Computed values

crystal, space group, method, volume [Å³ per atom]
ZrSSe, P3m1, LDA, 22.2